| formula | case | method | m_Mn, magnetic moment of the Mn solute [μB] |
|---|---|---|---|
| substitutional Mn on the Co sublattice at the Σ3 (112)[11̄0] symmetric tilt boundary in fluorite CoSi₂ | areal solute density 0.96 atoms/nm² | PBEsol | 1.30 |